Within r²SCAN+rVV10, GeAs2Te4 (space group R-3m, No. 166) is found to have an electrons per atom (filled shells, Ge 4s) of 1.8, a band centre from the valence band top (filled shells, Ge 4s) of -7.56 eV, an electrons per atom (filled shells, Ge 4p) of 2.2, a band centre from the valence band top (filled shells, Ge 4p) of -4.17 eV, an electrons per atom (filled shells, As 4s) of 1.9 and a band centre from the valence band top (filled shells, As 4s) of -10.98 eV.

Nb3InB2 (space group P63/mmc, No. 194) was studied in r²SCAN, where its electrons per atom (filled shells, Nb 4d) equals 4.1, its band centre from the Fermi level (filled shells, Nb 4d) equals -2.61 eV, its electrons per atom (filled shells, In 5s) equals 1.1, its band centre from the Fermi level (filled shells, In 5s) equals -5.38 eV, its electrons per atom (filled shells, In 5p) equals 2.1 and its band centre from the Fermi level (filled shells, In 5p) equals -2.62 eV.

Within r²SCAN, PdSnTe (space group Pbca) is found to have an electrons per atom (filled shells, Te 5s) of 1.8, a band centre from the Fermi level (filled shells, Te 5s) of -11.54 eV, an electrons per atom (filled shells, Te 5p) of 4.2 and a band centre from the Fermi level (filled shells, Te 5p) of -3.12 eV.

Within r²SCAN, CaLa2Ni8Pt (space group R-3m) is found to have an electrons per atom (filled shells, La 5d) of 2.5, a band centre from the Fermi level (filled shells, La 5d) of -2.95 eV, an electrons per atom (filled shells, La 4f) of 0.3, a band centre from the Fermi level (filled shells, La 4f) of -2.10 eV, an electrons per atom (filled shells, Ni 3d) of 8.9 and a band centre from the Fermi level (filled shells, Ni 3d) of -1.86 eV.

NiRu2B2 (space group P4/mbm, No. 127) was studied in r²SCAN, where its electrons per atom (filled shells, Ni 3d) equals 8.7, its band centre from the Fermi level (filled shells, Ni 3d) equals -2.55 eV, its electrons per atom (filled shells, Ru 4d) equals 7.2, its band centre from the Fermi level (filled shells, Ru 4d) equals -3.61 eV, its electrons per atom (filled shells, B 2p) equals 2.5 and its band centre from the Fermi level (filled shells, B 2p) equals -5.44 eV.

cerussite (PbCO3) was studied in r²SCAN, where its electrons per atom (filled shells, O 2p) equals 4.7 and its band centre from the valence band top (filled shells, O 2p) equals -3.13 eV.

Within r²SCAN, Fe4Pd15Zn (space group P4/mmm, No. 123) is found to have an electrons per atom (filled shells, Fe 3d) of 6.3, a band centre from the Fermi level (filled shells, Fe 3d) of -4.05 eV, an electrons per atom (filled shells, Pd 4d) of 9.3, a band centre from the Fermi level (filled shells, Pd 4d) of -2.90 eV, an electrons per atom (filled shells, Zn 3d) of 10 and a band centre from the Fermi level (filled shells, Zn 3d) of -6.98 eV.

Within r²SCAN, La4Pd5Cu2 (space group P2/m) is found to have an electrons per atom (filled shells, Cu 3d) of 9.7 and a band centre from the Fermi level (filled shells, Cu 3d) of -2.96 eV.

Within r²SCAN, TiPdAl5 (space group P4/mmm) is found to have an electrons per atom (filled shells, Ti 3d) of 3.1, a band centre from the Fermi level (filled shells, Ti 3d) of -2.08 eV, an electrons per atom (filled shells, Pd 4d) of 9.3, a band centre from the Fermi level (filled shells, Pd 4d) of -5.17 eV, an electrons per atom (filled shells, Al 3p) of 2.2 and a band centre from the Fermi level (filled shells, Al 3p) of -4.15 eV.

Within r²SCAN, Hf6In2N (space group Fm-3m, No. 225) is found to have an electrons per atom (filled shells, N 2p) of 4.1 and a band centre from the Fermi level (filled shells, N 2p) of -5.03 eV.

Within r²SCAN, TiVZn2 (space group P4/mmm, No. 123) is found to have an electrons per atom (filled shells, Ti 3d) of 3.2, a band centre from the Fermi level (filled shells, Ti 3d) of -1.58 eV, an electrons per atom (filled shells, V 3d) of 4.1, a band centre from the Fermi level (filled shells, V 3d) of -1.68 eV, an electrons per atom (filled shells, Zn 3d) of 9.9 and a band centre from the Fermi level (filled shells, Zn 3d) of -7.39 eV.

Within r²SCAN, Sr3Rh4Al12 (space group P63/mmc) is found to have an electrons per atom (filled shells, Rh 4d) of 8.5, a band centre from the Fermi level (filled shells, Rh 4d) of -2.99 eV, an electrons per atom (filled shells, Al 3p) of 2.2 and a band centre from the Fermi level (filled shells, Al 3p) of -3.46 eV.